Calculated properties

compound  symmetry  case  functional  result
hexagonal CoCuPt intermetallic  P6$_3$/mmc, no. 194  using the CoCuIn cell parameters  DFT-PBE  density of states within about 0.2 eV of the Fermi level 1.406 states/eV per atom; spin polarisation near the Fermi level -72.63 %; largest spin moment on one atom 2.033 μB
monoclinic lanthanum yttrium lutetium oxide La$_2$YLuO$_6$  Pm, no. 6  +0.8% isotropic strain within the (100) plane  PET-OMat-S (machine-learned potential)  volume 15.0 Å³/atom